When the Ta_{Hf}–Y_{Hf} complex in monoclinic HfO₂ (ground-state configuration in each charge state) is calculated with HSEsol (remark: not checked against measurements), the ΔV_rel (q = +1, EF = EV) is 1.8 Å^3 and the defect relaxation volume in charge state +1 at EF = E_CBM is 3.7 Å^3.